First-principles data

an O vacancy with added N near the interface of SiO2 on GaN(1-100), 0.7 Å into the amorphous SiO2 from interface 1 by HISS (remark: one site in one model; includes a wider rearrangement of the stack; the same calculation in HSE06 missed its lab check) -> transition level above valence band of GaN (0/-1) 2.13 eV
N vacancy close to the GaN(0001)/Al$_{2}$SiO$_{5}$ interface, GaN (000$\bar{1}$) N-face against Al$_{2}$SiO$_{5}$, interface 2, 6.1 Å into GaN, site bonded to 4 Ga by TASK (remark: one site in one model; a metastable level in HSE06; the same calculation in HSE06 missed its lab check) -> transition level above valence band of GaN (+2/+1) 0.20 eV, transition level above valence band of GaN (+1/0) 2.92 eV, transition level above valence band of GaN (0/-1) 2.76 eV
H interstitial at Si$_{3}$N$_{4}$/polar GaN interfaces, 2.3 Å into GaN, measured from its Ga-face (0001) junction with Si$_{3}$N$_{4}$ (interface 1), N coordination 1 at defect charge +1, Ga coordination 2 at defect charge -1 by HISS (remark: one site in one model; one charge is only metastable; the same calculation in HSE06 missed its lab check) -> transition level above valence band of GaN (+1/0) 4.31 eV
Ga vacancy point defect near the junction of GaN(0001) and Al$_{0.25}$Ga$_{0.75}$N lattice-coherent with it in the plane, 4.2 Å into the Al0.25Ga0.75N from interface 1, the Ga face, (0001), of GaN against Al0.25Ga0.75N by HSE06 (remark: one site in one model; this method missed its lab check) -> transition level above valence band of GaN (0/-1) 1.40 eV, transition level above valence band of GaN (-1/-2) 1.76 eV, transition level above valence band of GaN (-2/-3) 2.18 eV
O vacancy close to the GaN(0001)/HfO$_{2}$ interface, 3.0 Å deep in a-HfO$_{2}$ on Ga-face GaN (0001), interface 1, 3 Hf neighbours by TASK (remark: one site in one model; one charge is only metastable; the glass itself may hold the carrier; includes a wider rearrangement of the stack; the defect moves or rebonds away from this site; the same calculation in HSE06 missed its lab check) -> transition level above valence band of GaN (+1/0) 3.70 eV
Ga vacancy point defect near the junction of GaN(0001) and Al$_{0.5}$Ga$_{0.5}$N lattice-coherent with it in the plane, 1.6 Å into the GaN from interface 2 (N-face (000$\bar{1}$) GaN against Al$_{0.5}$Ga$_{0.5}$N), site bonded to 4 N by HISS (remark: one site in one model; a metastable level in HSE06; the defect moves or rebonds away from this site; a broken-symmetry spin state; the same calculation in HSE06 missed its lab check) -> transition level above valence band of GaN (+2/+1) 0.49 eV
V_GaH_3 complex near the Al$_{2}$O$_{3}$/GaN(0001) interface, at a depth of 3.4 Å in GaN, measured from interface 1 between its Ga face (0001) and Al$_{2}$O$_{3}$ by TASK (remark: one site in one model; one charge is only metastable; the same calculation in HSE06 missed its lab check) -> transition level above valence band of GaN (+2/+1) -0.38 eV